Formula  Space group  System  Theory  E_surf [J m⁻²]
PdTiO4 (111)  P2/c, no. 13  -  r2SCAN  1.30
NaAsSe2 (210)  Pc, no. 7  -  r²SCAN+rVV10  0.29
La13CoPdBi10Te3  R3  (10-11) surface  r2SCAN  0.69
Ta4Mn5CoAl2 (100)  P-4m2, no. 115  -  r2SCAN  2.38
MgGa6GeAs8 (110)  F-43m, no. 216  -  r2SCAN  0.65
WCoBe (001)  Imma, no. 74  -  r2SCAN  3.13
Cu3GaTe4 (213)  I-42m, no. 121  -  r²SCAN+rVV10  0.58
La3Mg4Sb5O21 (001)  C2, no. 5  -  r²SCAN+U  2.03